DFT results

| compound | space group | case | method | remark | electron effective mass [m_e] |
|---|---|---|---|---|---|
| C18H14N2S4 | #14 | +0.5% (100) biaxial strain | r²SCAN+D4 | doubtful | 3.33 |
| C3IN | #11 | same cell size and shape as C3BrN | HSE06+D3 | - | 0.69 |
| LiAgMoO4 | #82 | - | PBEsol | - | 0.91 |
| HfW2O8 | #164 | - | LDA | - | 0.81 |
| Na3ClI2 | #44 | - | r2SCAN | - | 0.39 |
| CaGaNO | #29 | - | PBEsol | - | 0.31 |
| Pb5SSeTe3 | #160 | - | r2SCAN | - | 0.39 |
| CsCdInCl6 | #149 | - | optPBE-vdW | - | 0.68 |